Computed values

| Crystal | Space group | System | Functional | Remark | Result |
|---|---|---|---|---|---|
| polar orthorhombic HfO₂ | #29 | complex formed by a Ti atom occupying a Hf lattice site and a N atom occupying an O lattice site (Ti_Hf–N_O), charge 0, spin 1/2, on the O site with 3 Hf at a mean 2.10 Å, about C1 symmetry, nucleus: O with 3 Hf at 2.04 to 2.15 Å, 2.86 Å from the atom with the most spin | HSE06 hybrid DFT | this charge is never the stable one; the electron may be partly the host's own | site-projected net spin of p character (PAW sphere) 0.014 electrons |
| HfSiO4 | I41/amd | N on O's site next to P on Si's site, charge -1, spin 1/2, about C1 symmetry, nucleus: O with 1 P at 1.55 Å and 2 Hf at 2.24 Å, 2.24 Å from the atom with the most spin | r²SCAN on HSE06 geometries | this charge is never the stable one; in a test radical the isotropic part was over 25% off the all-electron value | ¹⁷O isotropic hyperfine coupling constant 3.04 MHz; ¹⁷O anisotropic hfi parameter (A∥ − a)/2 -0.44 MHz |
| IrAl | Pm-3m | Cu migration by the vacancy mechanism, on Al's site, paired with a vacancy of Al | r2SCAN meta-GGA | this method missed its lab check; the ideal crystal is unstable in this method; may not be converged with the cell's size; an upper bound | activation energy for diffusion with a frozen-in vacancy concentration 2.76 eV |
| reaction HF + SiF₃(CH₂NH₂) → CH₃(NH₂) + SiF₄ in aqueous solution | - | un-ionized molecules at 1 M in pure water, without explicit solvation | DLPNO-CCSD(T)/CBS//B3LYP-D4 plus ωB97M-V/SMD solvation | checked against only a few measurements; the continuum hydrates HF too weakly | reaction free energy at 25 °C -122.9 kJ mol⁻¹ |
| cubic GaAs | - | Pt in an interstitial position (Ptᵢ), charge 0, atom: As with 4 Ga at 2.43 to 2.63 Å and 1 Pt at 2.51 Å, 2.5 Å from the defect | HSE06 ΔSCF on r²SCAN geometries | such values missed their lab check; one k-point can split like atoms by about 0.3 eV | ΔE_B(As 3d) relative to the perfect crystal -0.15 eV |
| C-type Y₂O₃ | - | complex formed by a F atom occupying an O lattice site and a Ca atom occupying an Y lattice site (F_O–Ca_Y), charge -1, spin 1/2, on the Y site with 6 O at a mean 2.28 Å, about C1 symmetry, nucleus: O with 4 Y at 2.21 to 2.28 Å, 2.25 Å from the atom with the most spin | HSE06 hybrid DFT | - | ¹⁷O isotropic hyperfine coupling constant -14.4 MHz; ¹⁷O anisotropic hfi parameter (A∥ − a)/2 -3.59 MHz; ∫(ρ↑ − ρ↓) dV over the atom's Voronoi cell 0.067 electrons; N_s↑ − N_s↓ in the atom's PAW sphere 0.002 electrons; site-projected net spin of p character (PAW sphere) 0.014 electrons |
| RhCl(CO)2 adsorbed on Al/Rh-terminated RhAl(110) precovered with 5.9 CH3 per nm² | - | 1.01 nm² cell | rev-vdW-DF2 | it may split as it lands | adsorbate Rh–Cl bond length 2.42 Å |
| monoclinic ZrO2 | P21/c | Cl on O's site next to Mg on Zr's site, charge -2, spin 1/2, on the O site with 3 Zr at a mean 2.09 Å, about C1 symmetry, nucleus: Zr with 7 O at 2.03 to 2.28 Å, 3.98 Å from the atom with the most spin | DD-PBE0 on HSE06 geometries | hardly checked against measurements for such a metal; the orbital term is left out, and may be large; the isotropic part lacks core polarization | b(⁹¹Zr) (axial hf coupling, A∥ = a + 2b) 0.85 MHz |
| beta-Ga₂O₃ | #12 | complex formed by a S atom occupying an O lattice site and a Li atom occupying a Ga lattice site (S_O–Li_Ga), charge -1, spin 1/2, on the Ga site with 4 O at a mean 1.84 Å and the O site with 3 Ga at a mean 1.91 Å, about Cs symmetry, nucleus: S with 2 Ga at 2.30 Å and 1 Li at 2.37 Å, part of the defect and with the most spin | r²SCAN on HSE06 geometries | this charge is never the stable one | ³³S quadrupolar coupling constant C_Q -31.8 MHz; ∫(ρ↑ − ρ↓) dV over the atom's Voronoi cell 0.696 electrons |
| 2H-phase WSe₂ (P63/mmc) with 2.08% P-for-Se substitution (dopant concentration 6.7×10²⁰ cm⁻³) | - | neutral impurities arranged periodically in the bulk layered host, at the pure host's r2SCAN+rVV10 lattice constants | r²SCAN on r²SCAN+rVV10 geometries | not checked against measurements | change in the Fermi level's distance below the VBM on including SOC (rigid bands of the undoped host holding as many holes) -0.056 eV |
| F atom at the [1-100]-axis symmetric tilt grain boundary on the (11-23) plane of hcp Ru | - | one segregated atom for every 0.83 nm² of boundary | DFT (PBEsol) | only its sign in r2SCAN was checked against measurements | solute-induced change in the work of separation per solute atom in the Rice-Wang model, lowest-energy site on either fracture surface (negative = embrittling) -3.80 eV |
| amorphous-phase La₂O₃ | - | reaction La-O + NH3 → La-NH2 + H-O of one molecule with one La-O bond, at one 3.6 Å bond picked for a low transition state and for a low product, with the attacked La bonded to 6 O, and the leaving O to 4 La at angles of 75°, 89°, 133° and 148° to the bond | r²SCAN on r²SCAN+rVV10 geometries | the same calculation in r2SCAN+rVV10 missed its lab check on reaction energies; a learned potential made the glass; other bonds change too; the search is unsure in glasses with a metal; the molecule falls apart with no barrier; the attacked bond doesn't fully break; counted from a lower form of the glass | product-state energy with the free molecule plus empty glass as the zero of energy (negative = more stable) -0.63 eV |
| MgO(100) (clean surface) | - | C atom (in a molecule with no bond to the surface; bonded to 3 H and C; one of 2 alike) of intact adsorbed Ru(EtCp)2, adsorbed at a surface density of 0.71 × 10¹⁴ per cm² | r²SCAN ΔSCF on r²SCAN+rVV10 geometries | not checked against measurements | core-level C 1s binding-energy shift (relative to C bonded to 3 H and C in gaseous Ru(EtCp)2) -0.77 eV; initial-state part of the C 1s shift (relative to C bonded to 3 H and C in gaseous Ru(EtCp)2) 0.16 eV; final-state (screening) part of the C 1s shift (relative to C bonded to 3 H and C in gaseous Ru(EtCp)2) -0.93 eV |
| ZnTe | F-43m | cleavage on the (100) plane, cut between atomic planes 1.53 Å apart, with Zn outermost on one side and Te on the other | r2SCAN meta-GGA | - | cleavage stress σ at an opening of 0.15 Å (unrelaxed) 5.03 GPa; cleavage stress σ at an opening of 0.3 Å (unrelaxed) 9.06 GPa; cleavage stress σ at an opening of 0.45 Å (unrelaxed) 12.0 GPa; cleavage stress σ at an opening of 0.6 Å (unrelaxed) 14.3 GPa; cleavage stress σ at an opening of 0.8 Å (unrelaxed) 15.9 GPa; cleavage stress σ at an opening of 0.97 Å (unrelaxed) 16.1 GPa |
| cubic BN | #216 | complex formed by a B vacancy and a C atom occupying a B lattice site (V_B–C_B), charge -1, spin 1/2, about Cs symmetry, nucleus: B with 4 N at 1.51 to 1.59 Å, 1.51 Å from the atom with the most spin | HSE06 hybrid DFT | in a test radical the isotropic part was over 25% off the all-electron value | isotropic component of the boron-11 hyperfine interaction -19.5 MHz; dipolar hyperfine coupling T of ¹¹B (A∥ = a_iso + 2T) 2.79 MHz |
| bare wurtzite ZnO(10-10) | - | recoil ejection of O from the surface, kick 50° from the outward normal at a random open azimuth to the O atom, which has 3 O-Zn bonds to the surface and is outermost, 1.34 nm² cell at 0 K | RPBE on r²SCAN geometries | not checked against measurements | energy to remove a neutral O atom to infinity without relaxation 5.47 eV |